DFT results

r2SCAN+rVV10 gives Zr$_4$SnTe$_5$ (space group C2/m) a plasma frequency of 2.88 eV, a rms Fermi velocity of 4.55 ×10⁵ m/s, a resistivity times mean free path of 28.8 ×10⁻¹⁶ Ω m², a lowest plasma frequency of 1.75 eV, a highest plasma frequency of 3.58 eV and a resistivity times mean free path along best axis of 20.7 ×10⁻¹⁶ Ω m².
r2SCAN gives NdSm$_4$N$_5$ (space group I4) a volume of 16.3 Å³/atom.
r2SCAN+rVV10 predicts that AcH$_2$I (space group P$\bar{3}$m1) has a hole mass (in the ab plane) of 1.1 m_e and a hole mass (along c) of 28 m_e.
r2SCAN predicts that Y$_4$AsSe$_3$ (space group Cmmm) has a wavelength (dip in reflectance) of 530 nm and a reflectance (dip in reflectance) of 7 %.
r2SCAN+rVV10 gives In$_2$HfI$_2$Cl$_4$ (space group C2/m) an energy above hull of 49 meV/atom, a cohesive energy of 3.62 eV/atom, a density of 4.51 g/cm³ and a formation energy with spin-orbit coupling of -1.378 eV/atom.
r2SCAN predicts that MgPt (space group P4/mmm) has a field gradient Vzz (Mg) of -0.64 ×10²¹ V/m², a field gradient's asymmetry (Mg) of 0.00, a quadrupole coupling size (Mg) of 3.10 MHz and a highest NQR line (Mg) of 0.930 MHz.
r2SCAN gives Cu$_5$O$_4$(PO$_4$)$_2$ (space group Pc) a theoretical least direct gap of 0.56 eV.
r2SCAN+U+rVV10 gives V2BrCl3 (space group C2/m) a mean electron mass of 3.10 m_e.
HSE06 predicts that spinel Co3Se4 (space group Fd-3m) has a theoretical least direct gap of 1.81 eV.
r2SCAN+rVV10 gives CuInZrTe$_3$ (space group Pnma) an electrons per atom (filled shells, Cu 3d) of 9.8, a band centre from the Fermi level (filled shells, Cu 3d) of -3.03 eV, an electrons per atom (filled shells, In 5s) of 1.8, a band centre from the Fermi level (filled shells, In 5s) of -4.04 eV, an electrons per atom (filled shells, In 5p) of 1.2 and an electrons per atom (filled shells, Zr 4d) of 2.9.
r2SCAN predicts that KEu(SeO$_4$)$_2$ (space group P$\bar{1}$) has an energy above hull of 0.0 meV/atom, a cohesive energy of 4.12 eV/atom and a density of 4.46 g/cm³.
r2SCAN predicts that CrIr$_5$ (space group P$\bar{6}$2m) has a volume of 13.9 Å³/atom.
r2SCAN+rVV10 gives C$_{16}$H$_{13}$ClN$_2$S (space group P$\bar{1}$) a distance to the next valence band of 0.24 eV.
r2SCAN shifted to the HSE06 gap predicts that Ca$_3$Pb(CO$_3$)$_4$ (space group R32) has an onset of direct absorption at 1 per μm of 5.91 eV, a theoretical onset above band gap of 0.06 eV, an onset of direct absorption at 10 per μm of 5.93 eV, a direct absorption at 589 nm of 0.00 per μm and an efficiency of an ideal solar cell 0.5 μm thick by direct absorption of 0.0 %.
r2SCAN gives MgPd$_4$Te (space group Amm2) an energy of formation of -0.42 eV/atom.
r2SCAN predicts that TaSBr (space group F$\bar{4}$3m) has a mean Bader charge (Ta) of 1.59 e, a mean Bader charge (S) of -0.97 e and a mean Bader charge (Br) of -0.62 e.
r2SCAN gives Mg$_6$Pt$_5$Zn (space group P2/m) a shear modulus of 50.4 GPa, a Young's modulus of 132 GPa, a Poisson ratio of 0.31, a density of 10.4 g/cm³, a hydrostatic bulk modulus of 115 GPa and a universal anisotropy index of 1.6.
r2SCAN gives BaPd$_2$In$_3$ (space group Cmcm) a mean Bader basin volume (Ba) of 29.1 Å³, a mean Bader basin volume (Pd) of 22.3 Å³ and a mean Bader basin volume (In) of 23.8 Å³.
r2SCAN predicts that HfZrPd$_4$In$_2$ (space group P$\bar{6}$m2) has a mean Bader basin volume (Hf) of 14.9 Å³, a mean Bader basin volume (Zr) of 14.8 Å³, a mean Bader basin volume (Pd) of 20.3 Å³ and a mean Bader basin volume (In) of 18.3 Å³.
r2SCAN+U+rVV10 shifted to the HSE06 gap gives RbVBr$_3$ (space group P6$_3$/mmc) an onset of direct absorption at 1 per μm of 4.22 eV, a theoretical onset above band gap of 0.13 eV, an onset of direct absorption at 10 per μm of 5.13 eV, a direct absorption at 589 nm of 0.00 per μm and an efficiency of an ideal solar cell 0.5 μm thick by direct absorption of 0.0 %.
r2SCAN predicts that Ti$_2$GeC (space group R$\bar{3}$m) has a volume of 13.4 Å³/atom.
r2SCAN shifted to the HSE06 gap predicts that NaFeNbSe$_3$ (space group P2$_1$/m) has a theoretical onset above band gap of 0.30 eV, an onset of direct absorption at 10 per μm of 1.25 eV, a direct absorption at 589 nm of 24 per μm and an efficiency of an ideal solar cell 0.5 μm thick by direct absorption of 22.5 %.
r2SCAN predicts that AgInHfS$_3$ (space group Cmcm) has a field gradient Vzz (Ag) of -8.56 ×10²¹ V/m², a field gradient's asymmetry (Ag) of 0.63, a field gradient Vzz (In) of -14.1 ×10²¹ V/m², a field gradient's asymmetry (In) of 0.72, a quadrupole coupling size (In) of 263 MHz and a highest NQR line (In) of 41.9 MHz.
r2SCAN gives FrRbAt2O6 (space group Pm) a field gradient Vzz (Fr) of 5.58 ×10²¹ V/m², a field gradient's asymmetry (Fr) of 0.03, a field gradient Vzz (Rb) of -1.04 ×10²¹ V/m², a field gradient's asymmetry (Rb) of 0.95, a quadrupole coupling size (Rb) of 3.35 MHz and a highest NQR line (Rb) of 1.91 MHz.
r2SCAN+rVV10 predicts that In$_3$SnBi$_4$ (space group C2/m) has a mean Bader charge (In) of 0.15 e, a mean Bader charge (Sn) of -0.03 e and a mean Bader charge (Bi) of -0.11 e.
r2SCAN gives Mn2GaB2 (space group Cmmm) a field gradient Vzz (Mn) of 2.60 ×10²¹ V/m², a field gradient's asymmetry (Mn) of 0.25, a quadrupole coupling size (Mn) of 20.7 MHz, a highest NQR line (Mn) of 6.15 MHz, a field gradient Vzz (Ga) of -3.26 ×10²¹ V/m² and a field gradient's asymmetry (Ga) of 0.01.
When CdSe (P63mc) is measured, the electron mass is 0.13 m_e (at Γ). r2SCAN+rVV10 predicts that cadmium selenide (space group P4$_2$/mnm) has a mean electron mass of 0.12 m_e.
r2SCAN predicts that Y$_3$Ni$_4$Ge$_4$ (space group Immm) has an electrons per atom (filled shells, Y 4d) of 2.2, a band centre from the Fermi level (filled shells, Y 4d) of -2.71 eV, an electrons per atom (filled shells, Ni 3d) of 8.9, a band centre from the Fermi level (filled shells, Ni 3d) of -1.84 eV, an electrons per atom (filled shells, Ge 4s) of 1.4 and a band centre from the Fermi level (filled shells, Ge 4s) of -9.00 eV.
r2SCAN gives Ca5Ti2N6 (space group P-1) an energy of formation of -1.43 eV/atom.
r2SCAN gives MgCu2Zn3 (space group P63/mmc) a reflectance (450 nm) of 75 %, a reflectance (550 nm) of 68 %, a reflectance (633 nm) of 70 % and a reflectance (650 nm) of 71 %.
r2SCAN predicts that PbNpZrO6 (space group P-31c) has a site moments (Np) of 1.02 μB and a site moments (O) of -0.04 μB.
r2SCAN+rVV10 gives CsRb$_3$K$_2$I$_6$ (space group C2/m) a hole mass (at 6° from a) of 2.5 m_e, a hole mass (along b) of 2.8 m_e and a hole mass (at 6° from the normal to the ab plane) of 2.9 m_e.